With AM05, we obtain for LiMg2GaS4 (#121) a m_e* of 0.31 m₀.
With vdW-DF2, we obtain for NiPtO3 (R-3) (remark: doubtful) a m_e* of 3.39 m₀.
With TM, we obtain for LuTeH (#187) (remark: doubtful) a m_e* of 0.30 m₀.
With r2SCAN, we obtain for AgHg2InS4 (#121) (remark: doubtful: the gap is so narrow that the bands may be inverted) a m_e* of 0.05 m₀.
Calculations on HgGa2SeTe3 (#1) with r2SCAN (remark: doubtful) yield a m_e* of 0.12 m₀.
Calculations on Li2InAlSe4 (#121) with r2SCAN yield a m_e* of 0.22 m₀.
Calculations on Ga2Al5As7 (#160) with PBEsol yield a m_e* of 0.08 m₀.
Calculations on BeCdSe2 (Cm) with TASK yield a m_e* of 0.22 m₀.
Calculations on SrMgOTe (P63mc) with HSE06 yield a m_e* of 0.29 m₀.
Calculations on KGaGe (#194) with PBEsol (remark: doubtful: the gap is so narrow that the bands may be inverted) yield a m_e* of 0.32 m₀.
Calculations on ScNaSSe (#160) with PBEsol yield a m_e* of 0.91 m₀.
With M11-L, we obtain for AuCoS2 (#194) a m_e* of 0.60 m₀.
With PBEsol, we obtain for GaAl7Sb8 (P3m1) a m_e* of 0.09 m₀.
With HSE06, we obtain for SrCaNBr (#164) (remark: doubtful) a m_e* of 0.74 m₀.
Calculations on AuRhSe2 (#166) with MGGAC yield a m_e* of 0.33 m₀.
With PBEsol, we obtain for AuIrSe2 (#166) a m_e* of 0.28 m₀.